Computed values

Q: What does PBEsol on rescaled r2SCAN geometries give for C trapped at a vacancy of Si in ZrSi2 (Cmcm) (the lowest of the inequivalent Si sites) (remark: not checked against measurements)?
A: The log10 of the vacancy-to-host-atom ratio at which half of the carbon is trapped at 100 °C is -25.6, the log10 of the vacancy-to-host-atom ratio at which half of the carbon is trapped at 400 °C is -14.7 and the log10 of the vacancy-to-host-atom ratio at which half of the carbon is trapped at 800 °C is -9.6.

Task: estimate the RPBE on rescaled r2SCAN geometries result for one C atom captured by the Pd monovacancy in Pd<sub>2</sub>Si (P-62m, no. 189) (lowest-energy Pd site) (remark: not checked against measurements).
Answer: log10 of the vacancy-to-host-atom ratio at which half of the carbon is trapped at 100 °C -4.1, log10 of the vacancy-to-host-atom ratio at which half of the carbon is trapped at 400 °C -2.8 and log10 of the vacancy-to-host-atom ratio at which half of the carbon is trapped at 800 °C -2.1

Task: estimate the PBEsol on rescaled r2SCAN geometries result for C trapped at a vacancy of Hf in HfN (Fm-3m) (remark: not checked against measurements).
Answer: log10 of the vacancy-to-host-atom ratio at which half of the carbon is trapped at 100 °C -11.4, log10 of the vacancy-to-host-atom ratio at which half of the carbon is trapped at 400 °C -6.3 and log10 of the vacancy-to-host-atom ratio at which half of the carbon is trapped at 800 °C -3.9

Q: What does r2SCAN+rVV10 on rescaled r2SCAN geometries give for C trapped at a vacancy of Nb in NbN (P-6m2) (remark: not checked against measurements)?
A: The log10 of the vacancy-to-host-atom ratio at which half of the carbon is trapped at 100 °C is -30.7, the log10 of the vacancy-to-host-atom ratio at which half of the carbon is trapped at 400 °C is -17.1 and the log10 of the vacancy-to-host-atom ratio at which half of the carbon is trapped at 800 °C is -10.9.